First-principles data

## 4H-carborundum, ($\mathrm{Mg_{Si}}$–$\mathrm{V_{C}}$) defect complex, in its lowest form at each charge
HSE06 hybrid DFT results
remark: its two charges lie on unlike sites or axes; not checked against measurements
CTL (+1/0) referenced to the valence band edge, cell volume changed hydrostatically by -1.5%: 0.376 eV
CTL (+1/0) referenced to the valence band edge, cell volume changed hydrostatically by +1.5%: 0.374 eV
CTL (+1/0) referenced to the valence band edge, -2% in-plane biaxial strain on (001): 0.387 eV
CTL (+1/0) referenced to the valence band edge, +2% in-plane biaxial strain on (001): 0.226 eV
Fermi level above E$_V$ at which the stable charge state changes between +1 and 0, for the lowest-energy defect orientation at -1% strain under uniaxial stress along [100]: 0.365 eV
Fermi level above E$_V$ at which the stable charge state changes between +1 and 0, for the lowest-energy defect orientation at +1% strain under uniaxial stress along [100]: 0.325 eV

## magnesia, ($\mathrm{Al_{Mg}}$–$\mathrm{Ga_{Mg}}$) defect complex, in its lowest form at each charge
HSE06 hybrid DFT results
remark: the pair may not be bound; not checked against measurements
CTL (+2/0) referenced to the valence band edge, cell volume changed hydrostatically by -1.5%: 5.414 eV
CTL (+2/0) referenced to the valence band edge, cell volume changed hydrostatically by +1.5%: 5.220 eV
(+2/0) transition level above the valence band maximum under -2% biaxial (001) in-plane strain, for the lowest-energy orientation: 5.439 eV
(+2/0) transition level above the valence band maximum under +2% biaxial (001) in-plane strain, for the lowest-energy orientation: 5.122 eV
Fermi level above E$_V$ at which the stable charge state changes between +2 and 0, for the lowest-energy defect orientation at -1% strain under uniaxial stress along [110]: 5.313 eV
Fermi level above E$_V$ at which the stable charge state changes between +2 and 0, for the lowest-energy defect orientation at +1% strain under uniaxial stress along [110]: 5.216 eV

## hafnium orthosilicate [I4$_1$/amd, No. 141], ($\mathrm{Y_{Hf}}$–$\mathrm{H_{i}}$) defect complex, in its lowest form at each charge
HSE06 hybrid DFT results
remark: the pair may not be bound; not checked against measurements
CTL (0/-2) referenced to the valence band edge, cell volume changed hydrostatically by -1.5%: 5.169 eV
CTL (0/-2) referenced to the valence band edge, cell volume changed hydrostatically by +1.5%: 5.114 eV
CTL (0/-2) referenced to the valence band edge, -2% in-plane biaxial strain on (001): 5.115 eV
CTL (0/-2) referenced to the valence band edge, +2% in-plane biaxial strain on (001): 5.149 eV
Fermi level above E$_V$ at which the stable charge state changes between 0 and -2, for the lowest-energy defect orientation at -1% strain under uniaxial stress along [100]: 5.133 eV
Fermi level above E$_V$ at which the stable charge state changes between 0 and -2, for the lowest-energy defect orientation at +1% strain under uniaxial stress along [100]: 5.144 eV

## ordered Hf$_{0.5}$Zr$_{0.5}$O$_2$ [Pc, No. 7], ($\mathrm{W_{Hf}}$–$\mathrm{Y_{Zr}}$) defect complex, an ordered alloy, in its lowest form at each charge
HSE06 hybrid DFT results
remark: the supercell may bias an open shell's anisotropy; not checked against measurements
CTL (+1/0) referenced to the valence band edge, cell volume changed hydrostatically by -1.5%: 3.191 eV
CTL (+1/0) referenced to the valence band edge, cell volume changed hydrostatically by +1.5%: 3.218 eV
CTL (+1/0) referenced to the valence band edge, -2% in-plane biaxial strain on (001): 3.165 eV
Fermi level above E$_V$ at which the stable charge state changes between +1 and 0, at -1% strain under uniaxial stress along [100]: 3.144 eV
Fermi level above E$_V$ at which the stable charge state changes between +1 and 0, at +1% strain under uniaxial stress along [100]: 3.252 eV

## rutile stannic oxide [P4$_2$/mnm, No. 136], $\mathrm{Bi_{Sn}}$ center, in its lowest form at each charge
HSE06 hybrid DFT results
remark: the supercell may bias an open shell's anisotropy; not checked against measurements
CTL (+1/0) referenced to the valence band edge, cell volume changed hydrostatically by -1.5%: 2.547 eV
CTL (+1/0) referenced to the valence band edge, cell volume changed hydrostatically by +1.5%: 2.310 eV
CTL (+1/0) referenced to the valence band edge, -2% in-plane biaxial strain on (001): 2.619 eV
CTL (+1/0) referenced to the valence band edge, +2% in-plane biaxial strain on (001): 2.277 eV
Fermi level above E$_V$ at which the stable charge state changes between +1 and 0, at -1% strain under uniaxial stress along [100]: 2.445 eV
Fermi level above E$_V$ at which the stable charge state changes between +1 and 0, at +1% strain under uniaxial stress along [100]: 2.409 eV

## cubic BAs [F-43m], Bi on B's site, in its lowest form at each charge
HSE06 hybrid DFT results
remark: not checked against measurements
CTL (+1/0) referenced to the valence band edge, cell volume changed hydrostatically by -1.5%: 1.044 eV
CTL (+1/0) referenced to the valence band edge, cell volume changed hydrostatically by +1.5%: 1.061 eV
(+1/0) transition level above the valence band maximum under -2% biaxial (001) in-plane strain, for the lowest-energy orientation: 0.913 eV
(+1/0) transition level above the valence band maximum under +2% biaxial (001) in-plane strain, for the lowest-energy orientation: 0.860 eV
Fermi level above E$_V$ at which the stable charge state changes between +1 and 0, for the lowest-energy defect orientation at -1% strain under uniaxial stress along [110]: 0.954 eV
Fermi level above E$_V$ at which the stable charge state changes between +1 and 0, for the lowest-energy defect orientation at +1% strain under uniaxial stress along [110]: 0.982 eV

## monoclinic hafnium dioxide, ($\mathrm{Zr_{Hf}}$–$\mathrm{Cu_{i}}$) defect complex, in its lowest form at each charge
HSE06 hybrid DFT results
remark: not checked against measurements
CTL (+1/-1) referenced to the valence band edge, cell volume changed hydrostatically by -1.5%: 4.819 eV
CTL (+1/-1) referenced to the valence band edge, cell volume changed hydrostatically by +1.5%: 4.724 eV
CTL (+1/-1) referenced to the valence band edge, -2% in-plane biaxial strain on (001): 4.933 eV
CTL (+1/-1) referenced to the valence band edge, +2% in-plane biaxial strain on (001): 4.675 eV
Fermi level above E$_V$ at which the stable charge state changes between +1 and -1, at -1% strain under uniaxial stress along [100]: 4.825 eV
Fermi level above E$_V$ at which the stable charge state changes between +1 and -1, at +1% strain under uniaxial stress along [100]: 4.699 eV

## wurtzite AlN [P63mc], Zr on Al's site next to Zr on Al's site, in its lowest form at each charge
HSE06 hybrid DFT results
remark: the spin is unsure; not checked against measurements
CTL (0/-1) referenced to the valence band edge, cell volume changed hydrostatically by -1.5%: 4.769 eV
CTL (0/-1) referenced to the valence band edge, cell volume changed hydrostatically by +1.5%: 4.735 eV
CTL (0/-1) referenced to the valence band edge, -2% in-plane biaxial strain on (001): 5.010 eV
CTL (0/-1) referenced to the valence band edge, +2% in-plane biaxial strain on (001): 4.505 eV
Fermi level above E$_V$ at which the stable charge state changes between 0 and -1, for the lowest-energy defect orientation at -1% strain under uniaxial stress along [100]: 4.786 eV
Fermi level above E$_V$ at which the stable charge state changes between 0 and -1, for the lowest-energy defect orientation at +1% strain under uniaxial stress along [100]: 4.678 eV